r²SCAN+rVV10 run on LiMnP2S6 (C2, #5) finished: nearest neighbours (P–S) = 2.01 Å, nearest neighbours (Mn–S) = 2.38 Å, nearest neighbours (Li–S) = 2.60 Å
DFT (r2SCAN) run on Y3Mn2N6 (I4/mmm) finished: nearest neighbours (Mn–N) = 1.78 Å, nearest neighbours (Y–N) = 2.31 Å
DFT (r2SCAN) run on La3SnO6 (Cmc21) finished: nearest neighbours (Sn–O) = 2.06 Å, nearest neighbours (La–O) = 2.37 Å
DFT (r2SCAN) run on V2Co3Pt (Cmmm, #65) finished: nearest neighbours (V–Co) = 2.52 Å, nearest neighbours (Co–Pt) = 2.56 Å